Calculations on [SrCl(OH)(H2O)5]⁰(aq) (pentagonal bipyramid, spin multiplicity 1) with B3LYP-D4/C-PCM with 12 explicit outer waters yield a ⟨d(Sr–Cl)⟩ of 2.900 angstrom, a mean Sr–OH bond distance of 2.559 angstrom, a mean Sr–O(aqua) distance of 2.651 angstrom, a number of H-bonds donated by the solute to the outer waters of 8 and a no. of H-bonds accepted from outer H₂O of 7.